First-principles data

Task: estimate the r2SCAN+rVV10 result for the band of the rock of SiH2 bonded to two O (mixed with the skeletal bend at SiH2 bonded to two O; one mode per cell) at the reacting site after the step O-H* + O-SiH2(NHtBu)* → (O)2SiH2* + tBuNH2 (earlier: SiH2(NHtBu)2 binds at O-H and loses NHtBu as tBuNH2) on amorphous InGaZnO4 with 6.9 OH per nm² (1.2 nm² cell) (remark: such values missed their lab check in r2SCAN+rVV10; one small patch, and a learned potential made the glass; the product may have lower forms).
Answer: band position (harmonic approximation) 690 cm^-1

Q: What does GGA-PBEsol give for Sc-doped monoclinic ZrO2 (P21/c) with Sc on 12.5% of cation sites and charge-compensating vacancies on 3.12% of O sites (clamped to the polar phase's (111) plane at +2% biaxial strain, in its own lowest orientation, one quasi-random Zr28Sc4O62 cell) (remark: not checked against measurements)?
A: The εr^S (static, mean) is 21.4, the strain-clamped static relative permittivity normal to the film, long axis at about 55° and twofold axis at about 55° to the normal, which lies in the obtuse angle is 22.5, the ⟨ε∞⟩ is 5.34, the lowest eigenvalue of the clamped static dielectric tensor is 18.4, the intermediate principal value of the clamped static dielectric tensor is 22.8 and the largest principal static dielectric constant at fixed strain is 23.0.

Q: What does RPBE on r2SCAN+rVV10 geometries give for a shorted metal-ferroelectric-metal structure of Pca2_1 ZrO2(001) with Mo(110) as top and bottom electrodes (8 cation planes thick, bcc Mo strained to fit the film, abrupt single-domain model, polarization counted from cubic fluorite, with 1/2 O added for each outermost cation at its top interface, polarized away from the top interface) (remark: the same calculation in HSE06 missed its lab check)?
A: The Φn (P pointing away from the interface) is 1.09 eV, the electron Schottky barrier height with polarization pointing toward the interface is 1.29 eV, the hole Schottky barrier height with polarization pointing away from the interface is 2.85 eV and the hole barrier Φh at the interface with positive bound polarization charge is 2.65 eV.

Task: estimate the r2SCAN meta-GGA result for an O atom (bonded to 4 In; 3.70 Å from the defect) at interstitial H (charge +1; as a hydroxyl; nearest metals Ga at 2.2 Å, Ga at 2.5 Å, In at 2.7 Å, In at 2.8 Å and Ga at 2.8 Å) in a-In-Ga-O (cation ratio In:Ga = 2:1) (remark: not checked against measurements; a learned potential made the glass; without the cell's charged background, about 0.2 eV higher per unit of positive charge; with the core hole its sign may differ).
Answer: initial-state contribution to the O 1s binding energy shift from the average over O atoms in the defect-free film 0.17 eV and initial-state O 1s core-level shift (CLS) from the same atom's binding energy in the pristine structure -0.03 eV

Task: estimate the PBE0-D3(BJ) on r2SCAN+rVV10 geometries result for the reaction Ge-Se + NH3 → Ge-NH2 + H-Se of one molecule with one Ge-Se bond in GeSe2 (amorphous) (at the bond with the lowest transition state found) (remark: barely checked against measurements; a learned potential made the glass; probably about 0.2 eV too low, to judge by coupled cluster on molecules; a higher saddle may lie on the way).
Answer: activation energy relative to the molecule's lowest-energy state next to the bond 0.77 eV

Task: estimate the ωB97M-V//ωB97X-D3(BJ) result for the gas-phase dissociative ionization e⁻ + MoCl5(OSiMe3) → MoCl5 + OSiMe3⁺ (rearranged) + 2 e⁻ (remark: not checked against measurements).
Answer: thermodynamic threshold (T = 0 K) 8.26 eV

Q: What does PBE0-D3(BJ) on r2SCAN+rVV10 geometries give for the reaction B-O + HCl → B-Cl + H-O of one molecule with one B-O bond in borosilicate glass with a 4:15 molar ratio of boron to silicon (model composition Si30B8O72) (at one 1.36 Å bond picked as typical, with the attacked B bonded to 3 O, and the leaving O to 1 B and 1 Si at an angle of 149° to the bond) (remark: barely checked against measurements; the glass is a bond-switching model; probably about 0.2 eV too low, to judge by coupled cluster on molecules; the attacked bond doesn't fully break)?
A: The transition-state energy relative to the gas-phase molecule and pristine glass is 0.90 eV and the activation energy relative to the molecule's lowest-energy state next to the bond is 1.13 eV.

Task: estimate the HSE06 on r2SCAN geometries result for ZnO (space group P63mc) doped with 1.2×10²¹ cm⁻³ V (2.78% of the Zn sublattice) (periodic array of neutral dopants, at the undoped r2SCAN lattice, no spin-orbit coupling) (remark: not checked against measurements).
Answer: VBM shift upon doping, with host-core alignment -0.039 eV, Bloch spectral weight of the VB edge 87 %, V character of the VBM 0.2 %, EC(doped) − EC(undoped) with the host cores aligned -0.114 eV, Bloch spectral weight of the CB edge 99 % and fraction of the conduction band edge state on vanadium 0.9 %